First-principles data

r²SCAN+rVV10 gives S/TiN(100) with 5.6 S atoms nm⁻² adsorbed on the originally clean surface (surface area of 0.71 nm² per cell) (remark: a rebuilt layer, which a real surface needn't reach; from a provisional projection) a mean S-Ti ICOHP for added sulfur bonded to 2 Ti of -4.00 eV and a mean BO(S–Ti) by ICOBI, added S bonded to 2 Ti of 0.98.